ωB97X-D3(BJ) predicts that the gas-phase oxidative addition Ir(Me-amd)(CO) + H2O → IrH(Me-amd)(OH)(CO) (Me-amd: N,N'-dimethylacetamidinate) has a reaction entropy at 298 K and 1 bar of -162.4 J/(mol K) and a zero-point contribution to the reaction enthalpy of 5.4 kJ/mol.
ωB97X-D3(BJ) gives the gas-phase protolysis TiCpCl3 + HBr → TiCpBrCl2 + HCl a reaction entropy at 298 K and 1 bar of -5.7 J/(mol K) and a zero-point contribution to the reaction enthalpy of 0.8 kJ/mol.
ωB97X-D3(BJ) gives the ligand-exchange pathway from Ti(CH3)Cl3 + SiH2Cl2 to TiH(CH3)Cl2 + SiHCl3 in the gas phase a reaction entropy at 298 K and 1 bar of 12.7 J/(mol K) and a zero-point contribution to the reaction enthalpy of -6.3 kJ/mol.
ωB97X-D3(BJ) gives the reaction of SiCl4 with (CH3)2NNH2 to form SiCl3NHN(CH3)2 and HCl in the gas phase a reaction entropy at 298 K and 1 bar of -13.2 J/(mol K) and a zero-point contribution to the reaction enthalpy of -13.0 kJ/mol.
ωB97X-D3(BJ) predicts that the gas-phase abstraction ZrCl4 + GeH3 → ZrCl3 + GeH3Cl has a reaction entropy at 298 K and 1 bar of 13.1 J/(mol K) and a zero-point contribution to the reaction enthalpy of 7.4 kJ/mol.
ωB97X-D3(BJ) predicts that Ir(hfac)(CO)2(g) + CH3OH(g) → Ir(CH3O)(CO)2(g) + Hhfac(g) (Hhfac: hexafluoroacetylacetone (enol), hfac: hexafluoroacetylacetonate) has a reaction entropy at 298 K and 1 bar of 40.2 J/(mol K) and a zero-point contribution to the reaction enthalpy of 0.1 kJ/mol.
ωB97X-D3(BJ) gives the ligand-exchange pathway from MoO2Br2 + GeH4 to MoH(O)2Br + GeH3Br in the gas phase a reaction entropy at 298 K and 1 bar of 25.1 J/(mol K) and a zero-point contribution to the reaction enthalpy of 1.3 kJ/mol.
ωB97X-D3(BJ) predicts that the gas-phase ligand exchange Co(tmeda)Cl2 + Al(C2H5)3 → Co(tmeda)(C2H5)Cl + Al(C2H5)2Cl (tmeda: tetramethylethylenediamine) has a reaction entropy at 298 K and 1 bar of 5.5 J/(mol K) and a zero-point contribution to the reaction enthalpy of -0.7 kJ/mol.
ωB97X-D3(BJ) predicts that the reaction RhH(CO)4(g) + SiH3N(CH3)2(g) → Rh(N(CH3)2)(CO)4(g) + SiH4(g) (ligand exchange) has a reaction entropy at 298 K and 1 bar of -32.4 J/(mol K) and a zero-point contribution to the reaction enthalpy of -5.7 kJ/mol.
ωB97X-D3(BJ) predicts that the gas-phase insertion SiH(CH3)3 + SiF2 → CH3Si(CH3)2SiHF2 has a reaction entropy at 298 K and 1 bar of -154.6 J/(mol K) and a zero-point contribution to the reaction enthalpy of 7.4 kJ/mol.
ωB97X-D3(BJ) predicts that the abstraction reaction TiF4 + GeH3 → TiF3 + GeH3F in the gas phase has a reaction entropy at 298 K and 1 bar of 17.2 J/(mol K) and a zero-point contribution to the reaction enthalpy of 4.7 kJ/mol.
ωB97X-D3(BJ) predicts that the insertion BCl3(g) + SiHCl(g) → BCl2SiHCl2(g) has a reaction entropy at 298 K and 1 bar of -145.2 J/(mol K) and a zero-point contribution to the reaction enthalpy of 10.7 kJ/mol.
ωB97X-D3(BJ) predicts that the gas-phase protolysis Sc(N(CH3)2)3 + CH3OH → Sc(N(CH3)2)2(CH3O) + HN(CH3)2 has a reaction entropy at 298 K and 1 bar of 23.3 J/(mol K) and a zero-point contribution to the reaction enthalpy of 3.3 kJ/mol.
ωB97X-D3(BJ) gives the ligand-exchange pathway from Ta(C2H5)(CH3)3Cl + Zn(C2H5)2 to Ta(C2H5)2(CH3)3 + Zn(C2H5)Cl in the gas phase a reaction entropy at 298 K and 1 bar of -49.7 J/(mol K) and a zero-point contribution to the reaction enthalpy of 6.3 kJ/mol.
ωB97X-D3(BJ) gives the gas-phase abstraction Rh(MeCp)(chd) + NH2 → Rh(cyclo[C(CH2)CHCHCHCH])(chd) + NH3 (chd: 1,3-cyclohexadiene) a reaction entropy at 298 K and 1 bar of 0.0 J/(mol K) and a zero-point contribution to the reaction enthalpy of 3.6 kJ/mol.
ωB97X-D3(BJ) gives the ligand-exchange pathway from Pt(CH3)2(CO)2 + AlH3 to PtH(CH3)(CO)2 + AlH2(CH3) in the gas phase a reaction entropy at 298 K and 1 bar of 30.0 J/(mol K) and a zero-point contribution to the reaction enthalpy of 1.4 kJ/mol.